Within r2SCAN, ZnUO4 (#14) is found to have a D_calc of 7.74 g/cm^3, a signed distance to the hull of all other phases (positive above) of 18 meV atom⁻¹ and a crystal binding energy relative to isolated atoms of 5.74 eV/atom.
YZnF5 (#15) was studied in r2SCAN, where its D_calc equals 4.08 g/cm^3, its signed distance to the hull of all other phases (positive above) equals 65 meV atom⁻¹ and its crystal binding energy relative to isolated atoms equals 5.04 eV/atom.